Computed values

Calculations on the (10$\bar{1}$0) Sb2 Zn1 Zr6 surface (P$\bar{6}$2m) (6.6 Å film) with DFT (LDA) (remark: doubtful: it includes the strain energy of another functional's geometry) yield a surface formation energy of 1.78 J/m².
With PBEsol+DMFT, we obtain for the (110) Al1 Co1 Mn2 surface (P4mm) (6.0 Å film) a maximum dynamically screened moment of a d shell in the paramagnetic state of 3.671 Bohr magnetons and a maximum short-time (τ = 0) d-shell moment of 3.803 Bohr magnetons.